DFT results

Q: What does r2SCAN+rVV10 give for a lone Sb ad-atom on Pt(111) (remark: the program warned about an electronic state)?
A: The distance to the nearest Pt atom (at its lowest site) is 2.56 Å, the height above the clean surface's outermost atom (at its lowest site) is 2.02 Å, the Bader charge (at its lowest site) is 0.80 e, the magnitude of its Hirshfeld spin moment (at its lowest site) is 0.00 μB and the energy in the hcp hollow less that in the fcc hollow is 0.026 eV.